DFT results

| Compound | Symmetry | Functional | Result |
|---|---|---|---|
| trigonal CaAs2O6 | P-31m, #162 | r²SCAN+rVV10 | net magnetic moment 0.0 μB per atom |
| Tl2PdI4Cl2 | Pc | r²SCAN+rVV10 | formation energy -0.6 eV per atom |